- Rh3Cu (I4/mmm), neutral Cu-on-Rh antisite (site 1 of 2), 32-atom cell: HSE06 density of states N(E) averaged over approximately E_F ± 0.4 eV 0.758 states/eV per atom
- hexagonal Ag₆SnSb (P6̄m2): r2SCAN-L density of states N(E) averaged over approximately E_F ± 0.4 eV 0.281 states/eV per atom
- Ta4V2C3 (P3m1): HSE06 density of states N(E) averaged over approximately E_F ± 0.4 eV 0.275 states/eV per atom
- rhombohedral WMo (R3), neutral W-site vacancy (14-fold site), simulation box of 32 atoms: HSE06 density of states N(E) averaged over approximately E_F ± 0.4 eV 0.432 states/eV per atom
- tetragonal ScHf₂Zr₄Ti (P4/mmm): SOGGA density of states N(E) averaged over approximately E_F ± 0.4 eV 1.421 states/eV per atom
- LaZn4 (Cmcm), neutral La vacancy, 30-atom cell: optB88-vdW density of states N(E) averaged over approximately E_F ± 0.4 eV 0.617 states/eV per atom
- Ti3AlCN (P-3m1), neutral Ti-on-Al antisite, 48-atom cell: GGA-PBEsol density of states N(E) averaged over approximately E_F ± 0.4 eV 0.465 states/eV per atom
- cubic CdSe (cadmium selenide) (Fm3̄m), As replacing Se, on 1 of 27 sublattice sites: GGA-PBEsol density of states N(E) averaged over approximately E_F ± 0.4 eV 0.260 states/eV per atom